{"formula": "(101) surface of α-cristobalite SiO2 with 4.9 F/nm²", "case": "ligand transfer F* + HCl → Cl* + HF, which hands Cl to a top Si atom (originally bonded to 3 O and 1 F), 1.63 nm² cell", "xc": "r²SCAN+rVV10", "zero-point correction to the activation barrier (from the adsorbed state) [eV]": -0.03, "zero-point correction to the transition-state energy (relative to the separated reactants) [eV]": 0.00, "zero-point correction to the adsorption energy before reaction [eV]": 0.03, "zero-point correction to the reaction energy (from the separated reactants to the separated products) [eV]": 0.03}
{"formula": "gaseous tBuI", "case": "name: tert-butyl iodide", "xc": "ωB97M-V//ωB97X-D3(BJ)", "vertical ionization energy [eV]": 8.94, "adiabatic ionization energy [eV]": 8.76}
{"formula": "Ru(0001) slab with H adatoms in threefold fcc sites at full monolayer coverage", "case": "N atom (in C11H24HfN3, which has no bond to the surface; bonded to H, 2 C and Hf) of reacted HfCp(NMe2)3 (turned into C11H24HfN3 (with H from the slab, with no bond to the surface)), coverage 0.99 per nm²", "xc": "PBEsol ΔSCF on r²SCAN+rVV10 geometries", "remark": "its lab check passed, but had no case like this; other products may be lower; the hole is probably overscreened in this small cell; a charge-transfer final state, so the main line may lie higher", "core-level N 1s binding energy (from the Fermi level, calibrated to one measured line) [eV]": 400.84}
{"formula": "otherwise H-passivated Si(001)-2×1 surface", "case": "reaction SiH2CH3* + H* → SiH2* + CH4(g) (elimination from an adsorbed fragment; the group's CH3 leaves with the other site's H) at neighbouring atoms of two dimers in one row (Si-SiH2CH3 and Si-H), 2.36 nm² cell", "xc": "r²SCAN+rVV10", "C-H distance at the transition state (a bond that the reaction forms) [Å]": 1.19, "Si-C distance at the transition state (a bond that the reaction breaks) [Å]": 2.16, "Si-H distance at the transition state (a bond that the reaction breaks) [Å]": 2.30, "lower bound on the transition state's imaginary frequency [cm-1]": 194}
{"formula": "InGaZnO4", "sg": "P2/m, No. 10", "case": "gallium-site vanadium, with its cations ordered, net spin 0 μB at charge +2 and 1 μB at charge +1", "xc": "HSE", "remark": "such energies were too low in their lab check", "vertical emission energy if radiative (electron capture at charge +2) [eV]": 0.27, "vertical photoionization energy (electron release from charge +1) [eV]": 2.60, "vertical emission energy if radiative (hole capture at charge +1) [eV]": 0.42, "vertical photoionization energy (hole release from charge +2) [eV]": 2.75}
{"formula": "SiH4* + F* → SiH3* + HF* on Si-terminated tetragonal MoSi2(112)", "xc": "r²SCAN+rVV10//rev-vdW-DF2", "remark": "not checked against measurements", "reaction energy (each species adsorbed separately) [eV]": 0.94}
{"formula": "bare, unpassivated (-111) surface of the monoclinic polymorph of HfO2", "case": "O atom (in CHO2; bonded to C, and to Hf of the surface; one of 2 alike) of reacted HCOOH (split into CHO2 (on Hf) and H (on O)), coverage 0.76 per nm²", "xc": "r²SCAN ΔSCF on r²SCAN+rVV10 geometries", "remark": "not checked against measurements; other products may be lower", "core-level O 1s binding-energy shift (relative to O bonded to C in gaseous HCOOH) [eV]": -1.16, "initial-state part of the O 1s shift (relative to O bonded to C in gaseous HCOOH) [eV]": 0.87, "final-state (screening) part of the O 1s shift (relative to O bonded to C in gaseous HCOOH) [eV]": -2.03}
{"formula": "A15 V3Ir", "case": "r2SCAN structure", "xc": "GGA-PBEsol", "product ρλ of resistivity and mean free path (constant mean free path) [×10⁻¹⁶ Ω m²]": 12.5}
{"formula": "HfF4 on NH-terminated TiN(111), with 1 ML NH in the next-layer N sites", "case": "coverage 1.08 per nm², intact", "xc": "vdW-DF2", "remark": "not checked against measurements; an idealized termination", "adsorption energy (negative if bound) [eV]": -0.58}
{"formula": "O vacancy filled by one H in amorphous In-Ga-Zn oxide, In:Ga:Zn atomic ratio 1:2:1", "case": "mean over sites, Fermi level at the conduction band minimum, against ½O2 and ½H2", "xc": "r²SCAN", "remark": "a learned potential made the glass; not checked against measurements; some of its traps are shallow in r2SCAN, and may ionise in a larger cell", "formation energy (charge -1) [eV]": 4.72}
{"formula": "Σ31 (7-32)[11-2] symmetric tilt grain boundary in bcc Nb", "xc": "r²SCAN + Landauer transport", "remark": "this method missed its lab check", "specific resistance [fΩ m²]": 0.530, "mean electron reflection probability [%]": 50.2, "Landauer conductance per area [×10¹⁵ S/m²]": 0.9463}
{"formula": "adsorbate-free Ge(100) with buckled Ge-Ge dimers in a p(2×2) arrangement", "case": "C atom (in C3H9Si; bonded to 3 H and Si; one of 3 alike) of the adsorbed product of the step SiMe3(NMe2) → SiMe3* + NMe2*, coverage 0.78 per nm²", "xc": "r²SCAN ΔSCF on r²SCAN+rVV10 geometries", "remark": "not checked against measurements; the product may have lower forms", "core-level C 1s binding-energy shift (relative to C bonded to 3 H and Si in gaseous SiMe3(NMe2)) [eV]": -0.93, "initial-state part of the C 1s shift (relative to C bonded to 3 H and Si in gaseous SiMe3(NMe2)) [eV]": 0.91, "final-state (screening) part of the C 1s shift (relative to C bonded to 3 H and Si in gaseous SiMe3(NMe2)) [eV]": -1.84}
{"formula": "amorphous Si3N4 with 4.3 NH2 and 4.3 NH per nm²", "case": "reaction N-H* + Ru(EtCp)(NC4H4) → N-Ru(EtCp)* + pyrrole (Ru(EtCp)(NC4H4) = (ethylcyclopentadienyl)(pyrrolyl)ruthenium) at a full inhibitor layer of acetic acid (bound by AcOH + NH2* → C2H3O2* + NH3; 4.3 per nm²), 1.16 nm² cell, gas at 10 Pa", "xc": "transition-state theory on ωB97M-V//r²SCAN+rVV10", "remark": "not checked against measurements; its edge-sharing tetrahedra may be unusually reactive; one patch of a glass that a learned potential made; the slab has a lower form; with estimated vibrations", "Arrhenius activation energy of the reaction from the adsorbed state (250 °C) [eV]": 2.36, "log10 of the rate constant of the reaction from the adsorbed state in s⁻¹ (250 °C)": -10.5, "log10 of the reverse rate constant in s⁻¹ (250 °C)": 7.0, "Arrhenius activation energy of desorption of the gaseous product (250 °C) [eV]": 1.19, "log10 of the rate constant of desorption of the gaseous product in s⁻¹ (250 °C)": 7.2, "log10 of the reaction probability per collision (250 °C)": -20.3}
{"formula": "SiH2F2 on Mo(110)", "xc": "detailed balance with unit sticking on RPBE//rev-vdW-DF2", "remark": "the same calculation in rev-vdW-DF2 missed its lab check on binding energies; some starts fell apart, so it may be short-lived", "log10 of the desorption rate constant in s⁻¹ (200 °C)": 1.6, "log10 of the desorption rate constant in s⁻¹ (300 °C)": 4.3, "log10 of the desorption rate constant in s⁻¹ (400 °C)": 6.1}
{"formula": "O-site N in amorphous Ga-Zn mixed oxide ([Ga]:[Zn] = 1:5)", "case": "at an O site originally bonded to Zn at 1.89 Å, Zn at 1.94 Å, Zn at 1.96 Å, Zn at 2.19 Å", "xc": "HSE", "remark": "a learned potential made the glass; not checked against measurements, and a related check on crystals missed; a single hole may be bound too weakly; one site in one model", "effective correlation energy U [eV]": -0.01}
{"formula": "NH3* → NH2* + H* on Rh(111) precovered with 3.0 CH2CHCH2/nm²", "case": "1.01 nm² cell", "xc": "harmonic transition-state theory on optB88-vdW//rev-vdW-DF2", "remark": "the same calculation in rev-vdW-DF2 missed its lab check on clean surfaces' barriers", "log10 of the forward rate constant in s⁻¹ (200 °C)": 2.9, "log10 of the forward rate constant in s⁻¹ (300 °C)": 4.8, "log10 of the forward rate constant in s⁻¹ (400 °C)": 6.2, "log10 of the backward rate constant in s⁻¹ (300 °C, per site at unit coverages)": 4.3, "log10 of the reaction probability per collision from the gas (300 °C, if the layer doesn't block it)": -5.5}
{"formula": "amorphous SiBCN with 8 at.% H (Si28B24N54C8H10 model)", "case": "one N2 molecule, at one cell's bottleneck, in a ring of 8 Si, 3 B and 11 N atoms, centred 1.91 Å from the nearest atom of the undisturbed glass, closest contact N to H 2.21 Å", "xc": "r²SCAN+rVV10", "remark": "the glass is a bond-switching model; for the intact gas, which may also react with the glass", "length of the hop over the barrier [Å]": 6.3, "largest net move of an atom of the glass in the hop over the barrier [Å]": 0.2, "barrier of that single hop from its shallower side (at coarser settings) [eV]": 1.52, "barrier of that single hop from its deeper side (at coarser settings) [eV]": 1.52}
{"formula": "Ga2O3 in the amorphous phase", "case": "Ga atom (neighbours O at 1.90, 1.93, 1.94, 1.94, 2.05 and 2.16 Å; nearest metal Ga at 2.99 Å; 4.32 Å from the defect) at an O vacancy (charge +1; the missing O was bonded to 3 Ga; nearest metals Ga at 1.9 Å, Ga at 2.3 Å, Ga at 2.9 Å, Ga at 3.2 Å and Ga at 3.5 Å)", "xc": "r²SCAN", "remark": "a learned potential made the glass; this form is never the stable one in HSE06", "net s spin on the atom (in its PAW sphere) [electrons]": 0.001, "net p spin on the atom (in its PAW sphere) [electrons]": 0.000, "net d spin on the atom (in its PAW sphere) [electrons]": 0.001}
{"formula": "InAs", "sg": "F-43m, No. 216", "case": "H_i at a (110) anti-phase boundary (APB), after sliding sideways from the ideal structure, charge +1", "xc": "PBEsol on r²SCAN geometries", "remark": "not checked against measurements", "segregation energy (on the lowest site in the fault, negative if bound) [eV]": -0.445}
{"formula": "Al2O3 layer on the (110) surface of In0.5Ga0.5As", "case": "Al atom (bonded to 4 O at 1.69 to 1.90 Å; 6.0 Å into the amorphous Al2O3 from the interface) in a stack", "xc": "r²SCAN ΔSCF on HSE06 geometries", "remark": "atoms' shifts narrowly missed their lab check; one small model of the interface; the alloy is an ordered stand-in; the frozen core made Al's shifts 12% off in test molecules", "core-level Al 2p binding-energy shift (relative to the mean line inside the amorphous Al2O3) [eV]": -0.41}
{"formula": "ZnO", "case": "zinc-site arsenic, charge +2, spin 1/2, about C3v symmetry, nucleus: O with 4 Zn at 1.96 to 2.03 Å, 3.1 Å from the atom with the most spin", "xc": "r²SCAN on HSE06 geometries", "remark": "this charge is never the stable one; in a test radical the isotropic part was over 25% off the all-electron value", "isotropic ¹⁷O hyperfine coupling a [MHz]": -12.2, "axial ¹⁷O hyperfine coupling b (A∥ = a + 2b) [MHz]": -2.32}
{"formula": "W", "sg": "Im-3m, No. 229", "case": "in hydrostatic tension", "xc": "r²SCAN", "lowest phonon frequency (over a small supercell's wavevectors without the translations, negative if imaginary, at 8% mean linear strain) [THz]": 1.59, "lowest phonon frequency (over a small supercell's wavevectors without the translations, negative if imaginary, at 10% mean linear strain) [THz]": 0.39}